First-principles data

C10H6O6 (C2/c), external pressure of 4.5 GPa | r²SCAN+rVV10 | conduction-band effective mass: 2.06 m0
AlGa2PTe3 (Cm) | DFT-LDA (remark: doubtful: it includes the strain energy of another functional's geometry) | E_form: -0.30 eV atom⁻¹
GaAgMg2Te3Se (Cm) | HSE06 hybrid DFT | calculated smallest direct gap: 2.156 eV | hole eff. mass (directional harmonic avg.): 0.424 m0
Al4Cu2Fe (I4/mmm) | DFT (PBEsol) | density of states N(E) averaged over approximately EF ± 0.2 eV: 0.472 states/eV per atom | total energy with respect to the R3m structure: -5.03 meV/atom